First-principles data

HfIr5Al4 in P4/mmm | r2SCAN | elastic constant (C11): 449 GPa | elastic constant (C12): 123 GPa | elastic constant (C13): 164 GPa | elastic constant (C33): 421 GPa | elastic constant (C44): 123 GPa | elastic constant (C66): 119 GPa
ScTa2C2 in #15 | r2SCAN | elastic constant (C11): 335 GPa | elastic constant (C12): 124 GPa | elastic constant (C13): 154 GPa | elastic constant (C22): 356 GPa | elastic constant (C23): 99.9 GPa | elastic constant (C33): 389 GPa
Ti2Al6Si in #12 | r2SCAN | elastic constant (C11): 180 GPa | elastic constant (C12): 47.4 GPa | elastic constant (C13): 73.5 GPa | elastic constant (C22): 208 GPa | elastic constant (C23): 97.5 GPa | elastic constant (C33): 172 GPa
green phase BaTm2CuO5 | r2SCAN | elastic constant (C11): 261 GPa | elastic constant (C12): 80.8 GPa | elastic constant (C13): 102 GPa | elastic constant (C22): 321 GPa | elastic constant (C23): 70.9 GPa | elastic constant (C33): 206 GPa
Ca3CuZn3 in C2/m | r2SCAN | elastic constant (C11): 56.8 GPa | elastic constant (C12): 34.2 GPa | elastic constant (C13): 29.4 GPa | elastic constant (C22): 56.2 GPa | elastic constant (C23): 37.7 GPa | elastic constant (C33): 64.9 GPa
HfCuSn2 in #129 | r2SCAN | elastic constant (C11): 162 GPa | elastic constant (C12): 81.8 GPa | elastic constant (C13): 80.5 GPa | elastic constant (C33): 142 GPa | elastic constant (C44): 40.2 GPa | elastic constant (C66): 64.5 GPa
C10H18CdO9 in #15 | r2SCAN+rVV10 | elastic constant (C44): 11.6 GPa | elastic constant (C55): 8.1 GPa | elastic constant (C66): 4.5 GPa | elastic constant (C15): -4.1 GPa | elastic constant (C25): -2.2 GPa | elastic constant (C35): -3.3 GPa
SrAu2Ge2 in #139 | r2SCAN | elastic constant (C11): 133 GPa | elastic constant (C12): 30.9 GPa | elastic constant (C13): 63.1 GPa | elastic constant (C33): 128 GPa | elastic constant (C44): 31.8 GPa | elastic constant (C66): 14.9 GPa